DFT results

Task: estimate the DFT (r2SCAN) result for Hf3GeO8 in P-43m.
Answer: density 9.57 g/cm³, energy above competing phases 13 meV/atom and cohesive energy 7.11 eV/atom

Q: What does DFT (r2SCAN) give for the AgScGeSe3(01-15) surface in R3m (remark: perhaps lowered by a distortion)?
A: The surface energy is 0.32 J/m2.

Task: estimate the DFT (r2SCAN) result for Rb3NaBaW3O12 in Ia-3.
Answer: volume 19.0 Å³/atom

Q: What does DFT (r2SCAN) give for cadmium gallium fluoride (Cd2GaF7) in P21/c?
A: The electronic permittivity by r2SCAN is 2.60.

Task: estimate the Boltzmann equation in r2SCAN result for CuZn2GaSe4 in I-4 (temperature: 300).
Answer: mean lattice thermal conductivity in r2SCAN at 300 K 9.4 W/(m K), lattice thermal conductivity in its worst direction at 300 K by the Boltzmann equation in r2SCAN 9.13 W/(m K), ratio of the best direction's lattice thermal conductivity to the worst's at 300 K by the Boltzmann equation in r2SCAN 1.04, mean width of the phonons, as a share of their frequency, at 300 K by the Boltzmann equation in r2SCAN 1.38 % and share of the lattice thermal conductivity that is tunnelling between modes at 300 K by the Boltzmann equation in r2SCAN 1.67 %

Task: estimate the r2SCAN+rVV10 with the gap of HSE06, with independent particles result for lithium copper silver antimonide (Li4CuAgSb2) in P-4m2 (gap: HSE06).
Answer: thickness for an optical density of 3 at 193 nm 52 nm, film's refractive index n at 193 nm 0.94 and film's extinction coefficient k at 193 nm 2.16

Q: What does DFT (r2SCAN) give for Ra8Hg4Sn3Bi in Pm-3m?
A: The logarithmic mean energy of the phonons that couple in r2SCAN is 5.3 meV and the product of λ and the phonons' mean square energy is 11 meV².

Q: What does r2SCAN+U give for copper tantalum oxide (CuTaO3) in C2/m?
A: The energy of formation is -2.38 eV/atom.

Task: estimate the Boltzmann equation in the hybrid HSE06 result for Al3SiCN3 in Pmn21 (temperature: 300).
Answer: mean lattice thermal conductivity in HSE06 at 300 K 180.6 W/(m K), lattice thermal conductivity in its worst direction at 300 K by the Boltzmann equation in HSE06 177.19 W/(m K), ratio of the best direction's lattice thermal conductivity to the worst's at 300 K by the Boltzmann equation in HSE06 1.03, mean width of the phonons, as a share of their frequency, at 300 K by the Boltzmann equation in HSE06 0.22 % and share of the lattice thermal conductivity that is tunnelling between modes at 300 K by the Boltzmann equation in HSE06 0.19 %

Task: estimate the AMSET without the carriers' screening of phonons (r2SCAN's bands fitted to HSE06's, with spin-orbit coupling) result for indium sulfide (In4S3) in Pnnm (temperature: 600, bands: hse06, carriers: holes, doping: 19).
Answer: Seebeck coefficient with 10¹⁹ holes per cm³ at 600 K by AMSET 331 μV/K, peak power factor with holes at 600 K by AMSET 4.0 μW/(cm K²), peak power factor with holes at 600 K by AMSET along the best axis 5.8 μW/(cm K²), ratio of the best axis's peak power factor with holes at 600 K by AMSET to the worst axis's at that doping 2.7 and peak figure of merit with holes at 600 K for an assumed lattice 0.22

Q: What does DFT (r2SCAN) give for strontium scandium oxide (Sr3Sc4O9) in R3?
A: The density is 4.45 g/cm³ and the cohesive energy is 6.48 eV/atom.

Task: estimate the r2SCAN+rVV10, harmonic result for silver copper iodide (Ag4CuI5) in P4/n.
Answer: lowest phonon among the waves that double the cell (negative if imaginary) by r2SCAN -22 cm⁻¹, highest phonon at Γ without the LO shift by r2SCAN 137 cm⁻¹, lowest optical phonon at Γ (negative if imaginary) by r2SCAN -14 cm⁻¹, top of the phonon spectrum by r2SCAN 140 cm⁻¹ and most imaginary phonon (negative, or 0 if there is none) by r2SCAN -22 cm⁻¹